{"compound": "LaLuO3", "space_group": "R-3c", "method": "DFT-PBEsol", "hole effective mass (harmonic mean over directions) [m0]": 0.913}
{"compound": "Mo2S6W", "space_group": "Cm", "system": "-1.5% biaxial strain in the (001) plane", "method": "PBE+D3(BJ)", "hole effective mass (harmonic mean over directions) [m0]": 0.819, "strain energy E_s [meV atom⁻¹]": 7.490, "mean biaxial stress (tension positive) [GPa]": -4.531}
{"compound": "InN3ScY", "space_group": "Imm2", "method": "DFT-PBEsol", "remark": "doubtful", "hole effective mass (harmonic mean over directions) [m0]": 0.616}
{"compound": "BiSbO4 (bismuth antimonate)", "space_group": "Cmmm", "system": "+1.6% biaxial strain in the (001) plane", "method": "DFT (LDA)", "hole effective mass (harmonic mean over directions) [m0]": 0.699, "strain energy E_s [meV atom⁻¹]": 5.607, "mean biaxial stress (tension positive) [GPa]": 3.872}
{"compound": "rhombohedral AlBiO3", "method": "DFT-r2SCAN", "remark": "doubtful", "hole effective mass (harmonic mean over directions) [m0]": 1.956}
{"compound": "B6O (boron suboxide)", "space_group": "R-3m", "system": "-1.6% uniaxial strain along [1-100]", "method": "DFT-PBEsol", "remark": "doubtful", "hole effective mass (harmonic mean over directions) [m0]": 0.552}
{"compound": "Li2MnV3O8", "space_group": "R3m", "system": "-1% uniaxial strain along [0001]", "method": "DFT-PBE", "remark": "doubtful: the gap is so narrow that the bands may be inverted", "hole effective mass (harmonic mean over directions) [m0]": 2.103}
{"compound": "CaO6PbTi2", "space_group": "I4mm", "method": "mBJ", "hole effective mass (harmonic mean over directions) [m0]": 0.919}
{"compound": "ordered Si0.5Ge2.5N4", "space_group": "Pm", "system": "+0.75% shear strain between [010] and [001]", "method": "DFT-PBE", "remark": "doubtful", "hole effective mass (harmonic mean over directions) [m0]": 8.399}
{"compound": "AlIn2N5Y2", "space_group": "R-3m", "system": "+3% biaxial strain in the (0001) plane", "method": "DFT-PBEsol", "hole effective mass (harmonic mean over directions) [m0]": 0.666, "strain energy E_s [meV atom⁻¹]": 25.76, "mean biaxial stress (tension positive) [GPa]": 10.68}
{"compound": "K2SnBrClI4", "space_group": "I4mm", "method": "DFT-PBEsol", "remark": "doubtful: the gap is so narrow that the bands may be inverted", "hole effective mass (harmonic mean over directions) [m0]": 0.756}
{"compound": "ordered AlP0.75As0.25", "space_group": "Amm2", "method": "DFT (LDA)", "hole effective mass (harmonic mean over directions) [m0]": 0.290}